a mean-field microkinetic model on rev-vdW-DF2 (worse than guessing on published processes) run on thermal ALD of Mo on Mo(110) using MoI4 and NH3, doses: 10 Pa for 2 s then 100 Pa for 10 s, with 5 s purges (remark: this model missed its lab check; by-products leave only because the model's crowding weakens their binding; unlimited, CVD-like growth from an endless supply of gas, with solid MoN favoured) finished: net Mo atom uptake per ALD cycle at 300 °C = 2.1 atoms/nm²